First-principles data

r2SCAN+rVV10//rev-vdW-DF2 predicts that Sc(acac)3 adsorbed on Al/Sc-terminated Al3Sc(111) precovered with 6.9 H per nm² (2.03 nm² cell, acac: acetylacetonate) (remark: the same calculation in rev-vdW-DF2 missed its lab check on clean surfaces; the search may have missed a lower arrangement of the layer) has an adsorption energy (negative if bound) of -2.32 eV and a change in adsorption energy from the clean surface (positive if weaker) of 0.79 eV.

DFT-HSE06 gives Ag on Li's site in ferroelectric LiTaO3 [R3c] (remark: less sure for a partly filled d or f shell; a charge may not be stable; the host's gap is unsure) a transition level above valence band (+1/0) of 1.66 eV and a transition level below conduction band (+1/0) of 3.76 eV.